Calculated properties

Task: estimate the HSE06 result for a Se<sub>O</sub> center in CaSc<sub>2</sub>O<sub>4</sub> in I4<sub>1</sub>/amd (1 in every 16 substituted).
Answer: energy of substitution 3.9 eV

Task: estimate the r2SCAN+D3(BJ)+SOC result for Cl substituting for S (site 3 of 4) in PtSTe in Pm (1 in 16) (remark: doubtful: it includes the strain energy of another functional's geometry).
Answer: energy of substitution 0.0 eV

Task: estimate the N12 result for a Zn<sub>Au</sub> center in RbKAuAs in Ama2 (1 in every 8 substituted) (remark: doubtful: it includes the strain energy of another functional's geometry).
Answer: energy of substitution 1.1 eV

Q: What does PBEsol give for a K<sub>Cs</sub> center (next to 1 Bi, 4 Cs, 3 Rb and 3 Sb) in Cs<sub>4</sub>Rb<sub>2</sub>SbBi in P-6m2 (1 in every 16 substituted)?
A: The energy of substitution is 0.1 eV.

Q: What does optB88-vdW give for an As<sub>Se</sub> center in ordered PbS<sub>0.75</sub>Se<sub>0.25</sub> in Pmmm (1 in every 4 substituted) (remark: doubtful: it includes the strain energy of another functional's geometry)?
A: The energy of substitution is 1.8 eV.

Q: What does r2SCAN+SOC give for Si substituting for Ge (5-fold site) in LaNiGe3 in I4mm (1 in 15) (remark: doubtful: it includes the strain energy of another functional's geometry)?
A: The energy of substitution is 0.0 eV.

Q: What does HSE06 give for a Sb<sub>Ge</sub> center in Y<sub>3</sub>Al<sub>4</sub>Ge<sub>2</sub> in P31m (1 in every 6 substituted)?
A: The energy of substitution is 0.3 eV.

Q: What does r2SCAN+D3(BJ) give for an As<sub>Te</sub> center (site 2 of 2) in ordered W<sub>0.5</sub>Mo<sub>0.5</sub>SeTe in P-3m1 (1 in every 16 substituted)?
A: The energy of substitution is 0.7 eV.

Q: What does MACE-MPA-0 (machine-learned potential) give for a Ti<sub>Cd</sub> center in zinc-blende CdSe in F-43m (1 in every 16 substituted)?
A: The energy of substitution is 0.3 eV.

Q: What does MACE-MPA-0 (machine-learned potential) give for Sn substituting for Tl in Y3Tl in R-3m (under +0.75% of biaxial strain in the (111) plane, 1 in 9)?
A: The energy of substitution is -0.9 eV.

Task: estimate the MACE-MPA-0 (machine-learned potential) result for a Cl<sub>Br</sub> center (2-fold site) in TlPbBr<sub>3</sub> in Cmcm (1 in every 18 substituted).
Answer: energy of substitution -0.3 eV

Task: estimate the LDA result for an Au<sub>Ni</sub> center in Pd<sub>3</sub>NiGa<sub>4</sub> in R3 (1 in every 4 substituted) (remark: doubtful: it includes the strain energy of another functional's geometry).
Answer: energy of substitution 0.0 eV

Task: estimate the MACE-MPA-0 (machine-learned potential) result for a Cu<sub>Ga</sub> center (site 3 of 5) in Ba<sub>2</sub>Ga<sub>7</sub>Sn in C222 (1 in every 21 substituted).
Answer: energy of substitution 0.5 eV

Q: What does r2SCAN+SOC give for a Sn<sub>Al</sub> center (7-fold site) in SrCu<sub>2</sub>Al<sub>3</sub> in Cmcm (1 in every 12 substituted) (remark: doubtful: it includes the strain energy of another functional's geometry)?
A: The energy of substitution is 0.3 eV.

Task: estimate the r2SCAN result for an In<sub>Si</sub> center in ordered MgSn<sub>0.5</sub>Si<sub>0.5</sub>N<sub>2</sub> in I-42m (1 in every 5 substituted).
Answer: energy of substitution 5.2 eV

Task: estimate the HSE06 result for a Nb<sub>Sc</sub> center (site 1 of 3) in Sc<sub>3</sub>Zr in C2/m (1 in every 24 substituted).
Answer: energy of substitution 0.1 eV